First-principles data

At the MACE-MPA-0 (machine-learned potential) level, RuCuZn2 in P42/mmc, #131 shows a bulk modulus K of 142 GPa.

At the optB88-vdW level, CuNb2Sb3 in P-4m2, #115 shows a bulk modulus K of 116 GPa.

At the DFT (r2SCAN) level, MgMn4S3Se2 in R3m, #160 (remark: not the ground state) shows a bulk modulus K of 60 GPa.

According to DFT (PBEsol), Ga4PAsSb2 in Amm2, #38 has a bulk modulus K of 61 GPa.

At the PET-OMAD-S (machine-learned potential) level, Sc5GaP6 in P4/mmm, #123 shows a bulk modulus K of 95 GPa.

At the DFT (PBEsol) level, WNi7 in P-6m2 shows a bulk modulus K of 253 GPa.

At the N12 level, full-Heusler NbNi2Sn shows a bulk modulus K of 184 GPa.

At the rev-vdW-DF2 level, In2S2Te in R3m, #160 shows a bulk modulus K of 34 GPa.

At the MACE-MPA-0 (machine-learned potential) level, YScIn2N4 in R3m, #160 shows a bulk modulus K of 157 GPa.

At the DFT (PBEsol) level, Tl4SiC4 in P63mc, #186 shows a bulk modulus K of 85 GPa.

According to DFT (r2SCAN), Ga3AlBSb5 in R3m, #160 has a bulk modulus K of 59 GPa.

According to MACE-MPA-0 (machine-learned potential), MgCo2In in P4/mmm has a bulk modulus K of 104 GPa.

At the DFT (PBEsol) level, PdAgZnAl in F-43m, #216 (at the lattice parameters of PdAgZnIn) shows a bulk modulus K of 79 GPa.

At the MACE-MPA-0 (machine-learned potential) level, CrPt4Ag3 in I4/mmm, #139 shows a bulk modulus K of 149 GPa.

According to DFT (PBEsol), CsCl-type TiRu has a bulk modulus K of 235 GPa.

At the DFT (r2SCAN) level, Ga4Al2As3Bi3 in P3m1, #156 (at the lattice parameters of Ga4Al2As3Sb3) shows a bulk modulus K of 68 GPa.

According to DFT (PBEsol), CsAuHgTe2 in Cmme, #67 has a bulk modulus K of 16 GPa.

According to SevenNet-l3i5 (machine-learned potential), Ti6CoCu in I4/mmm, #139 has a bulk modulus K of 117 GPa.

At the DFT (r2SCAN) level, Lu6O6SeS2 in P-31m, #162 shows a bulk modulus K of 133 GPa.

At the DFT (PBEsol) level, SrCu3Sn4O12 in Im-3 shows a bulk modulus K of 185 GPa.

At the DFT (PBEsol) level, ZrAu7 in Fm-3m shows a bulk modulus K of 165 GPa.

At the DFT (LDA) level, MgNbOsAl in F-43m, #216 shows a bulk modulus K of 190 GPa.

At the DFT (PBEsol) level, Ta7Pt6 in R-3m, #166 shows a bulk modulus K of 270 GPa.

According to PET-OMAD-S (machine-learned potential), Li2MoSe4 in Fd-3m, #227 has a bulk modulus K of 36 GPa.

According to DFT (PBEsol), Hf4Pt3Au in Pm, #6 has a bulk modulus K of 184 GPa.

According to MACE-MPA-0 (machine-learned potential), Cs4CdZnSn2 in C2/m, #12 (remark: doubtful: it relaxed to a cell whose proportions differ from the given one's by over 8%) has a bulk modulus K of 13 GPa.

At the PET-OMat-S (machine-learned potential) level, Fe2ZnSn4 in R-3m (remark: not the ground state) shows a bulk modulus K of 44 GPa.

According to hybrid DFT (HSE06), MoC in P63/mmc (on the lattice of MoN) has a bulk modulus K of 449 GPa.

According to DFT (r2SCAN), BaAl2In2O7 in P63/m (at 4.5 GPa) has a bulk modulus K of 159 GPa.

At the DFT (r2SCAN) level, CuSnSb2 in I-42d, #122 shows a bulk modulus K of 54 GPa.

According to DFT (r2SCAN), Hf2Ga2C in R-3m, #166 has a bulk modulus K of 123 GPa.

According to SevenNet-l3i5+D3(BJ) (machine-learned potential), In6GaP7 in R3, #146 has a bulk modulus K of 62 GPa.